First-principles data

| compound | symmetry | functional | unscreened plasma energy of the conduction electrons [eV] | lowest principal unscreened plasma frequency [eV] | position of the lowest plasmon resonance [eV] | LSPR quality factor −ε′/ε″ (λ = 633 nm) | solar absorptance of an opaque sample [%] | daylight transmittance of a 10 nm film [%] |
|---|---|---|---|---|---|---|---|---|
| Sr3Au4 | #71 | DFT (r2SCAN) | 4.04 | 3.74 | 7.72 | 0.12 | 48 | 36 |
| Sr5ZnGa4 | #123 | DFT (r2SCAN) | 4.86 | 4.09 | 10.62 | 0.81 | 32 | 38 |